{"compound": "Ta2O5", "space_group": "Pmmn", "system": "+1.5% biaxial strain in the (010) plane", "method": "GGA-PBE", "average electron effective mass [mₑ]": 0.53}
{"compound": "Li2H6SeSO10", "space_group": "P1", "system": "under biaxial strain of +1.6% in the (010) plane, other dimensions fixed", "method": "r2SCAN+D3(BJ)-ATM", "remark": "doubtful: this method may have relaxed the cell to another structure than the given one", "average electron effective mass [mₑ]": 0.83}
{"compound": "ScGe2SbSe5", "space_group": "P3m1", "method": "GLLB-SC", "remark": "doubtful", "average electron effective mass [mₑ]": 0.59}
{"compound": "ScTaO4", "space_group": "I-4m2", "method": "LDA", "remark": "doubtful", "average electron effective mass [mₑ]": 0.47}
{"compound": "In2Al8P5Sb5", "space_group": "Cm", "system": "uniaxially strained by +4.5% along [010], zero transverse strain", "method": "PBE+D3", "average electron effective mass [mₑ]": 0.13}
{"compound": "pyrophanite (MnTiO3)", "system": "+1.12% shear, axes [1-100] and [11-20]", "method": "GGA-PBE", "remark": "doubtful", "average electron effective mass [mₑ]": 2.46}
{"compound": "Ca2TiZrO6", "space_group": "P4/mmm", "method": "r²SCAN", "average electron effective mass [mₑ]": 0.64}
{"compound": "Mg3SeTe2", "space_group": "Imm2", "method": "GGA-PBEsol", "average electron effective mass [mₑ]": 0.18}
{"compound": "LuYAl2O6", "space_group": "Imm2", "method": "r2SCAN+D3(BJ)", "average electron effective mass [mₑ]": 0.80}
{"compound": "B2NP", "space_group": "P-6m2", "system": "at 2 GPa", "method": "PBE+D3(BJ)", "average electron effective mass [mₑ]": 0.10}
{"compound": "ZnAl2S2Se2", "space_group": "Cmm2", "method": "GGA-PBE", "average electron effective mass [mₑ]": 0.22}
{"compound": "ordered MoS1.25Se0.75", "space_group": "Cm", "system": "biaxial ε∥ = -2.4%, (100) plane", "method": "vdW-DF2", "remark": "doubtful", "average electron effective mass [mₑ]": 0.77}